Simulation summary

Q: What does r2SCAN+rVV10 give for HgPt3Te2 (R-3m)?
A: The theoretical electronic band gap is 0.00 eV.

Q: What does HSE06 hybrid DFT give for rhombohedral LiYSe2 (R-3m)?
A: The theoretical electronic band gap is 2.32 eV.